{"compound": "CuHfSi", "space_group": "Pnma, #62", "method": "PBEsol", "total magnetic moment per atom [μ_B/atom]": 0.00}